Simulation summary

Task: estimate the rev-vdW-DF2 result for an ordered monolayer of the alkyne C14H26 (C-H* + R-C≡CH → C-CH=CHR*, R = dodecyl) on diamond(111) with complete H termination of the top C atoms, one H each (5.21 molecules per nm², 2 per cell) (remark: this kind of calculation missed its lab check; such changes were mostly too negative).
Answer: coating-induced vacuum level shift without band bending -0.42 eV

Q: What does transition-state theory with Eckart tunneling on r²SCAN-D4//ωB97X-D3(BJ) give for the gas-phase protolysis Ni(CH2CHCH2)Cp + CH3CH(CH3)OH → Ni(CH3CH(CH3)O)Cp + CH3CHCH2 (remark: the same calculation in ωB97M-V missed its lab check on rates; needs a change of spin, so may be far slower; another path, which needs no crossing of spins, may set the rate)?
A: The log10 of the high-pressure rate constant k_∞ (cm³ molecule⁻¹ s⁻¹) on the triplet potential energy surface at T = 100 °C is -24.3, the log10 of the high-pressure rate constant k_∞ (cm³ molecule⁻¹ s⁻¹) on the triplet potential energy surface at T = 200 °C is -22.3, the log10 of the high-pressure rate constant k_∞ (cm³ molecule⁻¹ s⁻¹) on the triplet potential energy surface at T = 300 °C is -21.0 and the log10 of the high-pressure rate constant k_∞ (cm³ molecule⁻¹ s⁻¹) on the triplet potential energy surface at T = 400 °C is -20.0.

Q: What does r²SCAN+rVV10 give for a 2-atom Ni cluster on bare CoSi₂(111), ending in a Si-Co-Si trilayer (lowest form found, unreacted with the surface) (remark: this method missed its lab check)?
A: The cluster binding energy per atom vs. separated adatoms on the surface (positive = bound) is -0.89 eV, the binding energy of one atom to the rest of the adsorbed cluster, relative to an isolated adatom (positive if bound) is -1.79 eV, the formation energy per metal atom (reference: bulk metal) is 0.00 eV and the per-atom atomisation energy of the adsorbed cluster into gas-phase atoms, leaving the clean slab is 4.85 eV.

Q: What does r²SCAN+rVV10 give for a 5-atom Re cluster on bare C54-TiSi2(001) (lowest heaped or upright form) (remark: the thin slab distorts; the surface is metastable, as it has a lower form)?
A: The minimum intra-cluster Re-Re bond length is 2.48 Å, the nearest-neighbor distance to a surface Si atom is 2.36 Å, the Σq_Bader over the cluster atoms is -2.32 e, the μ_spin(cluster), Hirshfeld is 0.1 μ_B and the adhesion energy relative to the free cluster frozen in its supported geometry (positive = bound) is 17.34 eV.